Calculations on a (11-20) slab of Ga5PAs2Sb2 (R3m, #160) (6.2 Å film) with DFT (PBEsol) yield an electron affinity of 4.79 eV.